Task: estimate the DD-PBE0 on HSE06 geometries result for Sb_Si–S_Si in diamond cubic Si (charge 0, spin 1/2, about C3v symmetry, nucleus: Si with 1 S at 2.31 Å and 3 Si at 2.33 to 2.35 Å, with the most spin, mean of 3 alike) (remark: the cell is far too small for this state; the isotropic part lacks core polarization).
Answer: isotropic ²⁹Si hyperfine coupling a -22.7 MHz and axial ²⁹Si hyperfine coupling b (A∥ = a + 2b) -8.69 MHz